{"compound": "ferroelectric Pca2_1 HfO2(001) film sandwiched between Ir(111) electrodes under short-circuit conditions", "system": "8 cation planes thick, fcc Ir strained to fit the film, abrupt single-domain model, polarization counted from cubic fluorite", "method": "TASK on r2SCAN+rVV10 geometries", "remark": "the same calculation in r2SCAN+rVV10 missed its lab check; the electrode is strained by up to 6.4%; includes any change in the interface's bonding", "change in the interfacial barrier E_C − E_F on ferroelectric switching (P away from minus toward the electrode) [eV]": -0.34}
{"compound": "wurtzite ZnO(0001) capacitor with W-terminated WN(0001) electrodes under short-circuit boundary conditions", "system": "8 cation planes thick, NiAs-type WN strained to fit the film, single domain", "method": "LDA on r2SCAN+rVV10 geometries", "remark": "the same calculation in r2SCAN+rVV10 missed its lab check; an interface reacted; carriers spilled into the film in r2SCAN+rVV10, so barriers and fields reflect a pinned band edge, not the interface; includes any change in the interface's bonding", "change in the interfacial barrier E_C − E_F on ferroelectric switching (P away from minus toward the electrode) [eV]": 1.35}
{"compound": "metal-ferroelectric-metal stack of (111)-oriented Pca2_1 Hf0.5Zr0.5O2 and Rh(111) electrodes at zero bias", "system": "6 cation planes thick, ordered alloy, fcc Rh strained to fit the film, abrupt single-domain model, polarization counted from cubic fluorite, with 1/2 O removed for each outermost cation at its top interface, at the bottom electrode", "method": "TASK on r2SCAN+rVV10 geometries", "remark": "the same calculation in r2SCAN+rVV10 missed its lab check; includes any change in the interface's bonding", "change in the interfacial barrier E_C − E_F on ferroelectric switching (P away from minus toward the electrode) [eV]": -0.16}
{"compound": "a shorted capacitor of polar (Pca21) Hf0.5Zr0.5O2 (001) between RuAl(110) electrodes", "system": "8 cation planes thick, ordered alloy, CsCl-type RuAl strained to fit the film, abrupt single-domain model, polarization counted from cubic fluorite, with 1/2 O added and 1/2 H added for each outermost cation at its top interface, at the bottom electrode", "method": "PBEsol on r2SCAN+rVV10 geometries", "remark": "the same calculation in r2SCAN+rVV10 missed its lab check; includes any change in the interface's bonding", "change in the interfacial barrier E_C − E_F on ferroelectric switching (P away from minus toward the electrode) [eV]": -0.09}
{"compound": "wurtzite Al0.86B0.14N(0001) capacitor with Mo-terminated MoN(0001) electrodes under short-circuit boundary conditions", "system": "8 cation planes thick, ordered alloy with zigzag chains of the rarer cation, NiAs-type MoN strained to fit the film, single domain", "method": "TASK on r2SCAN+rVV10 geometries", "remark": "the same calculation in r2SCAN+rVV10 missed its lab check; the electrode is strained by up to 6.4%; an interface reacted; includes any change in the interface's bonding", "change in the interfacial barrier E_C − E_F on ferroelectric switching (P away from minus toward the electrode) [eV]": -0.19}
{"compound": "ferroelectric Pca2_1 Hf0.5Zr0.5O2(001) film sandwiched between Mo(111) electrodes under short-circuit conditions", "system": "8 cation planes thick, ordered alloy, bcc Mo strained to fit the film, abrupt single-domain model, polarization counted from cubic fluorite", "method": "PBEsol with a finer k-mesh on r2SCAN+rVV10 geometries", "remark": "the same calculation in r2SCAN+rVV10 missed its lab check; the electrode is strained by up to 6.3%; an electrode reconstructed; includes any change in the interface's bonding", "change in the interfacial barrier E_C − E_F on ferroelectric switching (P away from minus toward the electrode) [eV]": -1.02}
{"compound": "metal-ferroelectric-metal stack of (111)-oriented Pca2_1 Hf0.5Zr0.5O2 and Pt(111) electrodes at zero bias", "system": "6 cation planes thick, ordered alloy, fcc Pt strained to fit the film, abrupt single-domain model, polarization counted from cubic fluorite, with 1/2 O added for each outermost cation at its top interface, at the top electrode", "method": "RPBE on r2SCAN+rVV10 geometries", "remark": "the same calculation in r2SCAN+rVV10 missed its lab check; an electrode reconstructed; includes any change in the interface's bonding", "change in the interfacial barrier E_C − E_F on ferroelectric switching (P away from minus toward the electrode) [eV]": -0.36}
{"compound": "wurtzite Al0.67Sc0.33N(0001) capacitor with short-circuited Mo(110) electrodes", "system": "8 cation planes thick, ordered alloy with zigzag chains of the rarer cation, bcc Mo strained to fit the film, single domain, with Y in place of all the outermost cations at its top interface, at the top electrode", "method": "LDA on r2SCAN+rVV10 geometries", "remark": "the same calculation in r2SCAN+rVV10 missed its lab check; an interface reacted; carriers spilled into the film in r2SCAN+rVV10, so barriers and fields reflect a pinned band edge, not the interface; includes any change in the interface's bonding", "change in the interfacial barrier E_C − E_F on ferroelectric switching (P away from minus toward the electrode) [eV]": -1.80}
{"compound": "ferroelectric o-phase (Pca21) ZrO2 (001) layer between two grounded N-terminated WN (0001) contacts", "system": "8 cation planes thick, NiAs-type WN strained to fit the film, abrupt single-domain model, polarization counted from cubic fluorite", "method": "r2SCAN+rVV10", "remark": "this method missed its lab check; the electrode is strained by up to 6.8%; an electrode reconstructed; includes any change in the interface's bonding", "change in the interfacial barrier E_C − E_F on ferroelectric switching (P away from minus toward the electrode) [eV]": -2.09, "effective screening length λ_eff [Å]": -0.112}
{"compound": "ferroelectric o-phase (Pca21) Hf0.5Zr0.5O2 (001) layer between two grounded Ti-terminated TiN (111) contacts", "system": "8 cation planes thick, ordered alloy, rock-salt TiN strained to fit the film, abrupt single-domain model, polarization counted from cubic fluorite, with 1/6 O removed for each outermost cation at its top interface, at the top electrode", "method": "PBEsol on r2SCAN+rVV10 geometries", "remark": "the same calculation in r2SCAN+rVV10 missed its lab check; a band edge is near the Fermi level in r2SCAN+rVV10, so carriers may spill into the film; electrons in the film probably pin an interface's barrier; includes any change in the interface's bonding", "change in the interfacial barrier E_C − E_F on ferroelectric switching (P away from minus toward the electrode) [eV]": 0.46}
{"compound": "a shorted capacitor of polar (Pca21) Hf0.5Zr0.5O2 (001) between Ta-ended TaN(111) electrodes", "system": "8 cation planes thick, ordered alloy, rock-salt TaN strained to fit the film, abrupt single-domain model, polarization counted from cubic fluorite, with 1/2 N added for each outermost cation at its top interface, at the top electrode", "method": "r2SCAN+rVV10", "remark": "this method missed its lab check; an electrode reconstructed; includes any change in the interface's bonding", "change in the interfacial barrier E_C − E_F on ferroelectric switching (P away from minus toward the electrode) [eV]": 0.06, "effective screening length λ_eff [Å]": 0.005}
{"compound": "wurtzite ZnO(0001) capacitor with shorted WSi2(110) electrodes", "system": "8 cation planes thick, tetragonal WSi2 strained to fit the film, abrupt single-domain model", "method": "LDA on r2SCAN+rVV10 geometries", "remark": "the same calculation in r2SCAN+rVV10 missed its lab check; the electrode is strained by up to 5.8%; carriers spilled into the film in r2SCAN+rVV10, so barriers and fields reflect a pinned band edge, not the interface; includes any change in the interface's bonding", "change in the interfacial barrier E_C − E_F on ferroelectric switching (P away from minus toward the electrode) [eV]": -0.91}